Calculated properties

Formula & Space group & Case & Functional & Remark & Result & experimental value \\
\hline
theta-Al2O3 & C2/m & +3% biaxial strain in the (001) plane & DFT-PBE & - & calculated E$_{g}$ (direct) 4.146 eV & unstrained Al2O3 (sapphire, R-3c): band gap = 9.0 eV \\
Ba2LaCu3O6 & P4/mmm & on the lattice of Ba2LaAg3O6 & DFT-PBE & doubtful & DOS near E$_{F}$ (about ±0.4 eV) 0.357 states/eV per atom & - \\
tetragonal Sr$_{2}$TiNbO$_{6}$ & P4/mmm & biaxial ε$_{∥}$ = +0.8%, (100) plane & WC & - & DOS near E$_{F}$ (about ±0.2 eV) 0.201 states/eV per atom & - \\
anti-Ruddlesden–Popper Ca4As2O & I4/mmm & - & DFT (LDA) & - & E$_{f}$ -2.00 eV/atom & - \\
hexagonal AlB$_{3}$N$_{4}$ & P$\bar{6}$m2 & - & PBE+D3(BJ) & doubtful & c-axis length 13.56 angstrom & - \\
SiGe2 & P-3m1 & - & DFT-PBEsol & - & volume per atom 21.8 A^3/atom & - \\
Ge2Y2Te5 & P-3m1 & -0.5% uniaxial strain along [1-100] & PBE0@PBE & - & calculated VBM–CBM gap 1.89 eV & - \\
FeNiB2 & Amm2 & - & SevenNet-0 (machine-learned potential) & - & volume per atom 8.0 A^3/atom & - \\
cubic KBi$_{2}$ & Fd$\bar{3}$m & - & revPBE+D3(BJ) & - & calculated VBM–CBM gap 0.00 eV & band gap = 0 eV (a metal, no gap) \\
rhombohedral Mn$_{3}$CoSi$_{4}$ & R3 & [0001] axis strained uniaxially by -2% & vdW-DF-cx & - & DOS near E$_{F}$ (about ±0.2 eV) 0.714 states/eV per atom; spin polarisation in the vicinity of the Fermi level -5.25 %; largest local magnetic moment (spin contribution) 0.467 μ_B & - \\
hexagonal YP & P6$_{3}$/mmc & - & DFT (r2SCAN) & - & calculated VBM–CBM gap 0.00 eV & YP (Fm-3m): band gap = 1.0 eV \\
rhombohedral LiGaTe$_{2}$ & R3m & - & DFT-PBEsol & - & length of lattice vector a 4.336 angstrom; c-axis length 21.36 angstrom; volumetric mass density 4.753 g cm⁻³; average nearest-neighbor distance 2.587 angstrom & - \\
ScAuGe & P4/nmm & - & PET-OMat-S (machine-learned potential) & - & relative energy E$_{rel}$ (reference: F$\bar{4}$3m ordering) 281.2 meV per atom & - \\
WSe2 & - & sheet & DFT-PBEsol & - & mean in-plane stiffness (2D Young's modulus) 125.8 N/m & - \\
orthorhombic Ga$_{2}$AlAs$_{3}$ & Imm2 & biaxial ε$_{∥}$ = -1.6%, (001) plane & PBE+D3(BJ) & - & volume per atom 22.7 A^3/atom & - \\
orthorhombic Ir$_{2}$PtNiSi$_{4}$ & Amm2 & biaxial ε$_{∥}$ = -3.6%, (010) plane & DFT-PBE & - & DOS near E$_{F}$ (about ±0.2 eV) 0.394 states/eV per atom & - \\
K3TaNb2O9 & P4mm & +3% uniaxial strain along [110], other dimensions held & HSE06@PBE & - & calculated VBM–CBM gap 3.34 eV & - \\
orthorhombic RbYOTe & Pmm2 & biaxial ε$_{∥}$ = -2.25%, (001) plane & PET-OMat-S+D3(BJ) (machine-learned potential) & - & energy difference ΔE with respect to the unstrained lattice 5.385 meV per atom; ⟨σ$_{∥}$⟩ (tension positive) -1.151 GPa & - \\
monoclinic GeSiO$_{4}$ & Pc & +3% biaxial (001) strain at constant perpendicular cell length & DFT (LDA) & doubtful & directional harmonic mean hole mass ⟨1/m$_{h}$*⟩⁻¹ 3.617 m_0 & - \\
orthorhombic TiSi$_{2}$C$_{3}$ & Cmc2$_{1}$ & - & DFT-PBEsol & - & electron band mass 0.53 m_0 & - \\
diamond-cubic Ge & - & - & PBEsol0 & - & calculated VBM–CBM gap 0.72 eV & - \\
zinc-blende FeN & F-43m & +1% biaxial strain in the (001) plane & AM05 & - & DOS near E$_{F}$ (about ±0.2 eV) 0.688 states/eV per atom; ⟨v$_{F}$⟩ 3.523 10⁵ m/s & - \\
rhombohedral SnGeSi$_{6}$ & R3m & - & DFT (r2SCAN) & without LO-TO splitting & highest phonon wavenumber at q = 0 (without LO–TO splitting) 482 cm⁻¹ & - \\
trigonal WMoN$_{2}$ & P$\bar{3}$m1 & biaxial ε$_{∥}$ = +1.6%, (0001) plane & PET-OMat-S (machine-learned potential) & - & energy difference ΔE with respect to the unstrained lattice 10.36 meV per atom; ⟨σ$_{∥}$⟩ (tension positive) 9.869 GPa & - \\
FeSe & - & sheet & DFT-PBEsol & doubtful & vacuum work function 4.35 eV & - \\
tetragonal Ge$_{3}$SSe$_{2}$ & I4/mmm & - & PET-OMat-S (machine-learned potential) & without LO-TO splitting & highest phonon wavenumber at q = 0 (without LO–TO splitting) 165 cm⁻¹ & - \\
tetragonal Ba$_{2}$ZrTiO$_{6}$ & P4/mmm & biaxial ε$_{∥}$ = +2%, (001) plane & MACE-MPA-0+D3(BJ) (machine-learned potential) & - & energy difference ΔE with respect to the unstrained lattice 10.77 meV per atom; ⟨σ$_{∥}$⟩ (tension positive) 5.913 GPa & - \\
GeSi7 & P-43m & - & DFT (r2SCAN) & - & volume per atom 20.4 A^3/atom & - \\
orthorhombic TeSe & Imma & - & DFT (r2SCAN) & doubtful: it includes the strain energy of another functional's geometry & E$_{f}$ 0.17 eV/atom & - \\
rhombohedral sodium bismuth fluoride (NaBiF4) & No. 166 & - & DFT (LDA) & doubtful & electron band mass 1.38 m_0 & - \\
monoclinic LiAsSe$_{2}$ & C2/m & initial structure: P$\bar{1}$ & PET-MAD-S 1.6 (machine-learned potential) & - & Debye characteristic temperature from elastic data 213.3 K & - \\
hexagonal BaSnS$_{3}$ & P6$_{3}$/mmc & - & DFT (LDA) & - & volume per atom 24.5 A^3/atom & - \\